Calculated properties

At the HSE06 on r2SCAN geometries level, a Zn atom (bonded to 4 O; 3.84 Å from the defect) at an O vacancy holding one H (charge -1; as H on metal; the missing O was bonded to 2 In and 2 Zn; nearest metals Zn at 1.7 Å, In at 1.8 Å, Zn at 2.0 Å, In at 2.4 Å and In at 3.5 Å) in amorphous In-Ga-Zn oxide (In:Ga:Zn = 2:1:3) (remark: such values missed their lab check; a learned potential made the glass; it may ionize in a larger cell; metals trap two of the electrons, and in HSE06 such forms are almost never as stable as charge +1) shows a ⁶⁷Zn quadrupolar coupling constant C_Q of 16.2 MHz.

According to HSE06 on r2SCAN geometries, an O atom (bonded to 3 Ga; 3.46 Å from the defect) at interstitial H (charge -1; as a hydroxyl; nearest metals Ga at 2.3 Å, Ga at 2.8 Å, Ga at 2.8 Å, Ga at 2.8 Å and Ga at 3.2 Å) in amorphous In-Ga oxide (In:Ga = 1:5) (remark: such values missed their lab check; a learned potential made the glass; the structure isn't a minimum in HSE06; metals trap two of the electrons, and in HSE06 such forms are almost never as stable as charge +1) has a C_Q(¹⁷O) of 5.04 MHz.

According to DFT-r2SCAN, a Na interstitial in cubic MgO (space group Fm$\bar{3}$m, No. 225) (defect charge of +1) has a direction-independent on-site spring constant k of sodium of 19.4 eV/Å².

According to ωB97M-V//ωB97X-D3(BJ), the gas-phase dissociation Fe(CO)3(thf) → Fe(CO)3 + THF (thf: tetrahydrofuran) (remark: not checked against measurements) has a dissociation energy at 0 K of 1.01 eV.

According to RPBE//rev-vdW-DF2, the reaction Ni(CH2CHCH2)(Cp)* → Ni(cyclo[CCHCHCHCH])(CH2CHCH2)* + H* on Al/Ni-terminated NiAl(110) precovered with 4.3 C2H5 per nm² (surface cell area 0.94 nm²) (remark: the layer rearranges into a higher form than its reference, and a lower one may exist) has an energy of the activated complex relative to the reactant in the gas phase of 3.09 eV and a ΔE$_{TS}$ relative to the clean surface (gas-phase reference for both) of 1.59 eV.

According to DFT-PBEsol, the band of the O-H stretch of weakly hydrogen-bonded OH bonded to Si (the lower in wavenumber of 2 such; 2 modes per cell) at the reacting site after the step O-SiMe3* + AlCl3 → O-AlCl2* + SiMe3Cl (earlier: SiMe3(NMe2) binds at O-H and loses NMe2 as HNMe2) on α-cristobalite SiO2(101) with 4.9 single silanols per nm² (1.6 nm² cell) (remark: such values missed their lab check in r2SCAN+rVV10; the product may have lower forms) has a harmonic freq. (intensity-weighted avg.) of 3469 cm⁻¹.

At the harmonic transition-state theory on optB88-vdW//rev-vdW-DF2 level, the reaction Ru(acac)2(CO)2* → Ru(acac)2(CO)* + CO* on Ru(10-15) (acac: acetylacetonate) (remark: the same calculation in rev-vdW-DF2 missed its lab check on barriers; no saddle, as the path falls straight to the products) shows a log10 of the rate constant of the forward reaction in s⁻¹ at 200 °C of 13.0, a log10 of the rate constant of the forward reaction in s⁻¹ at 300 °C of 13.1, a log10 of the rate constant of the forward reaction in s⁻¹ at 400 °C of 13.1, a 300 °C reverse rate constant per site at unit coverages, log10(k/s⁻¹) of -8.1 and a log₁₀ of the surface reaction probability per collision from the gas phase at 300 °C of 0.0.

According to HSE06 ΔSCF on r2SCAN+rVV10 geometries, an O atom (bonded to C and Al, and to Ge of the surface) of intact adsorbed AlMe2(OiPr) on bare Ge(100) p(2×2) surface with tilted dimers (0.78 nm⁻² coverage) (remark: its lab check passed, but had no case like this) has an O 1s core-level binding energy (CLBE, from the surface's pre-adsorption vacuum level, aligned to one measured peak) of 536.62 eV.

At the HSE06 on r2SCAN geometries level, a Zn atom (bonded to 4 O at 1.92 to 2.03 Å) in amorphous oxide of Ga and Zn in the atomic ratio 1:2 (quenched structure 6, no defects) (remark: such values missed their lab check; a learned potential made the glass) shows a ⁶⁷Zn quadrupolar coupling constant C_Q of 17.8 MHz.

According to HSE06 on r2SCAN geometries, a Ga atom (bonded to 4 O at 1.81 to 1.90 Å) in amorphous mixed oxide of indium, gallium and zinc in the atomic proportions 1:1:2 (quenched structure 8, no defects) (remark: such values missed their lab check; a learned potential made the glass) has a gallium-71 quadrupolar coupling C_Q of -19.9 MHz.

According to r2SCAN+rVV10, the reaction Ni(CO)4 → Ni(CO)3* + CO* (dissociative adsorption) on adsorbate-free Co(0001) (0.84 nm² surface cell) has a change in activation energy on including ZPE, with the adsorbed state as the initial state of 0.00 eV, a change in the transition-state energy on including ZPE, versus separated reactants of -0.05 eV, a zero-point energy correction to the adsorption energy before reaction of -0.04 eV and a ZPE correction to the reaction energy, separated reactants → product of -0.03 eV.

According to r2SCAN+rVV10 on r2SCAN geometries, calcium interstitial in amorphous La$_2$Si$_2$O$_7$ (charge 0 e, most stable site in each amorphous cell, cell-averaged) (remark: not checked against measurements; a learned potential made the glass) has a solution energy relative to bulk Ca of -1.28 eV and a solution energy relative to an isolated Ca atom of -3.52 eV.

At the HSE06 on r2SCAN geometries level, an O atom (bonded to 3 Ga; 2.90 Å from the defect) at an O vacancy holding one H (charge +1; as H on metal; the missing O was bonded to 1 In, 1 Ga and 1 Zn; nearest metals Ga at 2.1 Å, Zn at 2.1 Å, In at 2.7 Å, Ga at 2.7 Å and Zn at 3.1 Å) in amorphous mixed oxide of indium, gallium and zinc in the atomic proportions 1:4:1 (remark: such values missed their lab check; a learned potential made the glass; the sign means little, as η is near 1) shows a C_Q(¹⁷O) of 4.22 MHz.

At the LAK on r2SCAN geometries level, a Zn atom (bonded to 4 O; to 5 O without the defect; 2.07 Å from the defect) at an O vacancy with one H 3.9 Å away (charge +1; as H on metal; the missing O was bonded to 1 In and 3 Zn; the metals nearest to the vacant site are Zn at 2.0 Å, Zn at 2.1 Å, Zn at 2.4 Å, In at 2.5 Å and In at 3.0 Å) in amorphous mixed oxide of indium, gallium and zinc in the atomic proportions 3:1:1 (remark: such values missed their lab check; a learned potential made the glass) shows a ⁶⁷Zn quadrupolar coupling constant C_Q of -18.4 MHz.

At the r2SCAN on r2SCAN+rVV10 geometries level, reacted AlMe2Cl (split into C2H5Al (on Ta), H (on Ta) and Cl (on Ta)) on clean (110) surface of tantalum (0.81 nm⁻² coverage) (remark: other products may be lower) shows a work function Φ of the adsorbate/substrate system of 4.45 eV.

At the r2SCAN-D4/SMD//B3LYP-D4 level, Ge-Ge bond cleavage in GeH(GeH$_3$)$_2$-GeH$_3$ (a cluster model of germanium) by NH$_2$O⁻ in aqueous solution (direct mechanism with no adduct intermediate, 3 additional explicit waters, etchant concentration 1 mol/L) (remark: this method missed its lab check; the change with temperature is unreliable; ωB97M-V's barriers for Ge and SiGe are far above those from measured etch rates) shows a log10 of the Eyring rate constant per bond (s⁻¹) at 80 °C and 1 M etchant of -6.1.